Computed values

O-vacancy center (2 adjacent O exchanged for 2 N) near the interface in model 2 of the all-amorphous SiO2-on-InGaZnO4 heterostructure, a-InGaZnO4 side of interface 1, d = 6.6 Å by HISS (remark: one site in one model; one charge is only metastable; the defect moves or rebonds away from this site; an unsure charge correction; the same calculation in HSE06 missed its lab check) => transition level above valence band of amorphous InGaZnO4 (+2/+1) 5.04 eV
O vacancy in the vicinity of the a-InGaZnO4/a-Al2O3 interface, at a depth of 3.8 Å in amorphous InGaZnO4 from interface 1, 3-fold coordinated by Ga by HISS (remark: one site in one model; the glass itself may hold the carrier; a nearby site is lower; a lower state of another sort isn't counted; not converged with the cell's size; a lower structure may be missing; the same calculation in HSE06 missed its lab check) => transition level above valence band of amorphous InGaZnO4 (+2/0) 3.53 eV
missing O atom with H added, near the boundary of amorphous HfO2 on amorphous InGaZnO4, a-HfO2 side of interface 1, d = 1.1 Å by HISS (remark: one site in one model; one charge is only metastable; the passivant doesn't stay bonded at the defect; a nearby site is lower; a lower state of another sort isn't counted; includes a wider rearrangement of the stack; its depth differs with its charge; the same calculation in HSE06 missed its lab check) => transition level above valence band of amorphous InGaZnO4 (+3/+2) 6.16 eV